First-principles data

compound, symmetry, system, method, remark, result
ZnMg3KAsO3, Amm2, "S_As center, 1/4 substitution", DFT-PBE, -, average distance from the dopant site to its 6 nearest neighbors 2.902 Å; atomic volume change ΔΩ/Ω0 3.774 %
Mg3ZnO4, R-3m, "Al substituting for Zn, 25% Al", DFT (LDA), -, average distance from the dopant site to its 6 nearest neighbors 1.989 Å; atomic volume change ΔΩ/Ω0 4.583 %
ZrK2O3, Pnma, "Ca_K center, 1/8 substitution", DFT-r2SCAN, -, average distance from the dopant site to its 6 nearest neighbors 2.580 Å; atomic volume change ΔΩ/Ω0 4.066 %
WTi3Si8, C2, "In_Si center (next to 2 Si and 4 Ti), 1/24 substitution", DFT-PBEsol, -, average distance from the dopant site to its 6 nearest neighbors 2.629 Å; atomic volume change ΔΩ/Ω0 1.642 %
ordered W0.125Mo0.875N, P-6m2, "Bi_Mo center (site 4 of 4), with 4.76% bismuth", DFT-PBE, -, average distance from the dopant site to its 6 nearest neighbors 2.880 Å; atomic volume change ΔΩ/Ω0 6.802 %
TaHfC2, R-3m, "Cl_C center, with 25% chlorine", DFT (LDA), doubtful, average distance from the dopant site to its 6 nearest neighbors 2.896 Å
NaSbSe2, R-3m, "P_Se center, 1/32 substitution", DFT-r2SCAN, -, average distance from the dopant site to its 6 nearest neighbors 2.852 Å
O3-ScNaO2, -, "Hf_Sc center, 1/7 substitution", DFT-PBEsol, doubtful, average distance from the dopant site to its 6 nearest neighbors 2.110 Å
Sc2In3Al2N7, R3m, "O substituting for N (site 2 of 7), 14.3% O", DFT-r2SCAN, doubtful: the result may have an error that comes from the set-up or the analysis, average distance from the dopant site to its 6 nearest neighbors 2.363 Å
rock-salt KCl, Fm-3m, "Cu_K center, 1/16 substitution", DFT-r2SCAN, -, average distance from the dopant site to its 6 nearest neighbors 2.905 Å; atomic volume change ΔΩ/Ω0 -1.877 %
CrWNbN3, P3m1, "Sb_Nb center (site 1 of 2), with 25% antimony", DFT-PBEsol, -, average distance from the dopant site to its 6 nearest neighbors 2.866 Å; atomic volume change ΔΩ/Ω0 10.65 %
NaCl-type AgI, -, "S_I center, with 12.5% sulfur", DFT-PBEsol, -, average distance from the dopant site to its 6 nearest neighbors 2.563 Å; atomic volume change ΔΩ/Ω0 -3.147 %
SnTiO4, I-4m2, "Sb_Sn center, 1/5 substitution", DFT (LDA), doubtful, average distance from the dopant site to its 6 nearest neighbors 1.980 Å
ordered Sc0.25Al0.75N, Pm-3m, "Si_N center (next to 6 Al), 1/16 substitution", DFT-PBE, -, average distance from the dopant site to its 6 nearest neighbors 2.508 Å; atomic volume change ΔΩ/Ω0 10.00 %
MoWN2, P-6m2, "Sn substituting for Mo (site 1 of 2), 16.7% Sn", DFT-r2SCAN, -, average distance from the dopant site to its 6 nearest neighbors 2.685 Å; atomic volume change ΔΩ/Ω0 4.694 %
SnAgAu2, P-6m2, "Bi_Sn center, 1/8 substitution", DFT (LDA), -, average distance from the dopant site to its 6 nearest neighbors 2.868 Å; atomic volume change ΔΩ/Ω0 0.640 %
PbSn3Se4, Pm-3m, "Al_Pb center, 1/4 substitution", DFT-r2SCAN, doubtful: the cell's symmetry or starting geometry may have kept it from a lower structure, average distance from the dopant site to its 6 nearest neighbors 2.762 Å
ordered Hf0.5Zr0.5N, P4/nmm, "Sn_Hf center (site 1 of 2), with 25% tin", DFT-PBEsol, -, average distance from the dopant site to its 6 nearest neighbors 2.666 Å; atomic volume change ΔΩ/Ω0 8.053 %
PbBi2SnO6, R3, "Ge substituting for Bi (site 2 of 2), 1 in 8", DFT (LDA), -, average distance from the dopant site to its 6 nearest neighbors 1.922 Å; atomic volume change ΔΩ/Ω0 -0.287 %